{"compound": "trigonal Rb₂Tl₂V₂O₇ (rubidium thallium vanadium oxide)", "space_group": "P-3m1", "method": "r²SCAN+U", "E_form [eV atom⁻¹]": -2.12}